3C-silicon carbide in F-43m, #216, phosphorus dopant on a silicon site (PSi), 3C polytype, +1 charge state, Td symmetry by HSE06 at r²SCAN's lattice => average distance between the defect P atom and 4 neighboring C atoms 1.821 angstrom